Simulation summary

1. wurtzite Al₀.₇₅Sc₀.₂₅N with silicon substituted on 6.25% of cation sites and a compensating cation-vacancy concentration of 2.08% of cation sites, (0001) film at +2% biaxial strain, one quasi-random Al32Sc12Si3N48 cell, lowest unconstrained path found for polarization reversal in 48 formula units: r²SCAN+rVV10 (remark: not checked against measurements) activation barrier for ferroelectric switching 56.8 meV per formula unit
2. gas-phase dissociative electron attachment e⁻ + ScPhCl2 → ScPhCl + Cl⁻: CCSD(T)//ωB97X-D3(BJ) (remark: not checked against measurements) thermodynamic energy threshold E_thr at 0 K 1.85 eV
3. gaseous Ru(EtCp)(CO)2, name: dicarbonyl(ethylcyclopentadienyl)ruthenium: G0W0@ωB97X-D3(BJ)//ωB97X-D3(BJ) (remark: not checked against measurements) binding energy of occupied level 31 counted down from the HOMO, degenerate levels counted once 33.9 eV
4. BiSbTe₃ in P2/m, substitutional P impurity at the Te site (P_Te), an ordered alloy, on the 2n site with 1 Sb + 2 Bi neighbours at a mean 3.04 Å: r²SCAN+rVV10 Bader charge of the P atom in charge state -1 -0.67 e